Simulation summary

Calculations on the N_i defect in hexagonal germanium oxide (in the energetically most favorable arrangement on its migration route) with DFT-HSE06 (remark: a rival form or path lies close; not checked against measurements) yield a relaxation volume (charge -1, Fermi level at the valence band top) of 4.1 Å³ and a relaxation volume (charge -1, Fermi level at the conduction band bottom) of -4.9 Å³.
Calculations on intact adsorbed AlMe3 on bare CoSi2(111), ending in a Si-Co-Si trilayer (coverage 0.91 per nm²) with r²SCAN on r²SCAN+rVV10 geometries (remark: at best metastable, as a reacted form is lower) yield a work function with the adsorbate of 4.92 eV.
With HSE06//r²SCAN+rVV10, we obtain for the reaction OH(surface) + HBr(g) → Br(surface) + H2O(g) on hydroxyl-terminated monoclinic-phase HfO2(-111) carrying 2.3 singly coordinated and 2.3 bridging OH groups per nm², after 1.5 OH groups per nm² were each replaced by one Br (1.31 nm² supercell) (remark: not checked against measurements) a mean reaction energy (from zero up to this coverage) of -0.57 eV and a mean reaction energy (from 0.8 per nm² up to this coverage) of -0.63 eV.
Calculations on SiOCH3 adsorbed on the Si-terminated HfSi(210) surface (b < c < a) with RPBE//rev-vdW-DF2 (remark: the same calculation in rev-vdW-DF2 missed its lab check) yield a formation energy (against CH4(g), H2O(g), SiH4(g) and H2(g)) of 0.78 eV.
With r²SCAN+rVV10 on r²SCAN geometries, we obtain for amorphous Y2Si2O7 with one added Li atom (charge state +1, averaged over cells) (remark: not checked against measurements; a learned potential made the glass) a barrier to migrate 10 Å from its lowest site of 1.52 eV.
With ωB97M(2)//PBE0-D3(BJ), we obtain for the gas-phase reaction Si(NHtBu)4 → Si(NH2)(NHtBu)3 + Me2C=CH2 (remark: not checked against measurements) an activation enthalpy at 298 K (one step) of 280.0 kJ/mol.
With transition-state theory on r²SCAN-D4//PBE0-D3(BJ), we obtain for the gas-phase reaction CoCl2(tmeda) + SiH4 → CoHCl(tmeda) + SiH3Cl (tmeda: tetramethylethylenediamine) (remark: not checked against measurements; oxidative addition wasn't searched) a log10 of the rate per molecule in s⁻¹ under 100 Pa of the co-reactant (200 °C) of -8.7, a log10 of the rate per molecule in s⁻¹ under 100 Pa of the co-reactant (300 °C) of -6.9 and a log10 of the rate per molecule in s⁻¹ under 100 Pa of the co-reactant (400 °C) of -5.5.
With HSE06 on r²SCAN geometries, we obtain for an O atom (bonded to 4 In; 3.13 Å from the defect) (the lower in coupling of 2 such) at an O vacancy holding two H (charge 0; as two H on metals; the missing O was bonded to 4 In; nearest metals In at 1.8 Å, In at 2.4 Å, In at 2.5 Å, In at 3.1 Å and In at 3.7 Å) in amorphous In2O3 (remark: such values missed their lab check; a learned potential made the glass) a quadrupole coupling C_Q of ¹⁷O of -2.34 MHz.